Simulation summary

crystal & symmetry & system & theory & remark & result \\
\hline
GaAl3As4 & Cm & neutral Al-on-As antisite (site 1 of 8), 32-atom cell & LDA & doubtful & net spin moment of the cell 0.000 μB \\
thallous bromide & P6$_3$/mmc & (10$\bar{1}$0) surface plane, film 11.6 angstroms in thickness & r²SCAN+rVV10+SOC & - & electron affinity 2.9 eV \\
LiLuC$_2$O$_6$ & R$\bar{3}$ & titanium substituting for lutetium, 1 out of 4 & HSE06 & - & theoretical gap between filled and empty levels 3.162 eV; net spin moment of the cell 1 μB; largest spin moment on one atom 0.908 μB \\
La$_2$YNi & Pnma & (0 0 1) surface plane, film 9.4 angstroms in thickness & HSE06 & - & work function 3.0 eV \\
ordered W$_{0.5}$Mo$_{0.5}$Ge$_2$ & Cmmm & (0 1 0) surface plane, film 12.3 angstroms in thickness & HSE06 & doubtful: it includes the strain energy of another functional's geometry & surface energy 1.8 J/m² \\
ScInN2 & P3m1 & (11-20) surface, 8.9 Å film & N12 & - & theoretical smallest direct gap 1.071 eV \\
Ag$_2$HgSnS$_3$Te & Cm & (0 1 0) surface plane, film 4.1 angstroms in thickness & BEEF-vdW & - & electron affinity 5.1 eV \\
HfZrNbS$_6$ & - & 2D slab & r²SCAN & - & lattice constant a 6.185 Å; height between the outermost atoms 2.942 Å \\
Cr3GaHfSe8 & R3m & neutral Se vacancy (next to 3 Cr), 26-atom cell, from the pure elements & PBEsol & - & formation energy 2.4 eV \\
Hg3Zn4Te7 & Cm & - & HSE06 & - & theoretical widest gap near the Fermi level 1.032 eV; theoretical gap between filled and empty levels 1.032 eV \\
Sc5Se8 & C2/m & - & HSE06 & - & density of states within about 0.4 eV of the Fermi level 0.285 states/eV per atom \\
Co$_2$PtNi$_4$ & Imm2 & (0 1 0) surface plane, film 3.5 angstroms in thickness & PBEsol & - & mean distance to the nearest neighbour 2.378 Å; distance between the film's outermost nuclei 1.864 Å; shortest distance between two atoms 2.343 Å \\
HgAs$_2$ & P$\bar{3}$m1 & (10$\bar{1}$1) surface plane, film 13.9 angstroms in thickness & HSE06 & - & work function 4.6 eV \\
Pt$_5$PdCo$_2$Ni$_4$ & Imm2 & - & PET-OMat-S (machine-learned potential) & - & elastic Debye temperature 343.3 K \\
Ag2SiAs2 & I-42d & (110) surface, 12.0 Å film & MACE-MPA-0 (machine-learned potential) & - & surface energy 0.4 J/m² \\
AsP & - & germanium substituting for arsenic in a sheet, x_Ge = 25% & HSE06 & - & theoretical gap between filled and empty levels 0.000 eV \\